Computed values

At the r2SCAN+rVV10 level, bis(acetylacetonato)dioxomolybdenum adsorbed on a full inhibitor layer of acetic acid (bound by AcOH + OH* → C2H3O2* + H2O; 5.4 per nm²), less one molecule per cell, on non-crystalline Al2O3 with 7.2 surface OH groups per square nanometer (1.11 nm² cell) (remark: one patch of a glass that a learned potential made; the reference layer relaxed to a lower form; the slab has a lower form) shows a closest approach of the molecule's O to any surface Al atom of 2.73 Å, a height of the precursor's Mo relative to the undisturbed layer's topmost non-H atom of -1.6 Å and a Bader charge of the adsorbate of -0.01 e.